First-principles data

With r2SCAN, we obtain for AuAg in R-3m, No. 166 a mean density of states in a window of roughly ±0.2 eV centred on EF of 0.266 states/eV per atom, a Fermi-surface average of vF of 13.98 10⁵ m/s, a GH of 26.66 GPa, an E_Hill of 74.84 GPa, an energy relative to the I41/amd phase of 16.16 meV per atom and a Poisson's ratio (Voigt–Reuss–Hill average) of 0.404.
With PBEsol, we obtain for Sr2Ni3O5 in Cmmm a mean density of states in a window of roughly ±0.2 eV centred on EF of 0.654 states/eV per atom, a spin polarization near the Fermi level of -36.98 % and a maximum spin magnetic moment on a single atom of 0.307 μB.
With WC, we obtain for CaPdP in P6_3/mmc, No. 194 a mean density of states in a window of roughly ±0.2 eV centred on EF of 0.599 states/eV per atom.
Calculations on BaCuZnGe2 in I-4m2 with PBEsol yield a mean density of states in a window of roughly ±0.2 eV centred on EF of 0.315 states/eV per atom, a GH of 41.16 GPa, an E_Hill of 102.9 GPa, a single-crystal elastic constant C11 of 126.4 GPa, a single-crystal elastic constant C12 of 35.36 GPa and a single-crystal elastic constant C13 of 48.57 GPa.
Calculations on HfPd4Zn in F-43m, No. 216 with LDA yield a mean density of states in a window of roughly ±0.2 eV centred on EF of 0.572 states/eV per atom.
Calculations on HfTaV2C4 in C2/m, No. 12 with PBEsol (remark: doubtful: the average over energy may be far from the value at the Fermi level itself, and can even change the other way) yield a mean density of states in a window of roughly ±0.2 eV centred on EF of 0.430 states/eV per atom.
With r2SCAN, we obtain for LaIrAs in I4_1md, No. 109 (-1.5% axial strain in the [100] direction) (remark: doubtful: the average over energy may be far from the value at the Fermi level itself, and can even change the other way) a mean density of states in a window of roughly ±0.2 eV centred on EF of 0.525 states/eV per atom.
Calculations on Y2FeC2 in C2/m, No. 12 (-1.5% biaxial strain parallel to (001)) with r2SCAN yield a mean density of states in a window of roughly ±0.2 eV centred on EF of 0.550 states/eV per atom, a spin polarization near the Fermi level of -14.11 % and a maximum spin magnetic moment on a single atom of 1.388 μB.
With PBEsol, we obtain for Sc4TiCd5 in P4/mmm, No. 123 (-1% biaxial strain parallel to (110)) a mean density of states in a window of roughly ±0.2 eV centred on EF of 1.097 states/eV per atom, a spin polarization near the Fermi level of -2.79 %, a maximum spin magnetic moment on a single atom of 0.377 μB, an elastic strain energy of 2.259 meV per atom and a mean in-plane stress σ∥ (positive = tensile) of -1.777 GPa.
Calculations on LaScSi in I4/mmm with PBEsol yield a mean density of states in a window of roughly ±0.2 eV centred on EF of 1.245 states/eV per atom.
With WC, we obtain for Co3Sb in Pm-3m a mean density of states in a window of roughly ±0.2 eV centred on EF of 1.226 states/eV per atom, a Fermi-surface average of vF of 1.444 10⁵ m/s, a GH of 120.9 GPa, an E_Hill of 307.3 GPa, a single-crystal elastic constant C11 of 352.0 GPa and a single-crystal elastic constant C12 of 159.2 GPa.
Calculations on MoCo4Al5 in P4/mmm, No. 123 (-1.2% biaxial strain parallel to (001)) with PBEsol yield a mean density of states in a window of roughly ±0.2 eV centred on EF of 0.602 states/eV per atom, an elastic strain energy of 1.548 meV per atom and a mean in-plane stress σ∥ (positive = tensile) of -1.259 GPa.